Calculated properties

r2SCAN run on Sr2Zn3Si (Imm2) finished: compression modulus = 44 GPa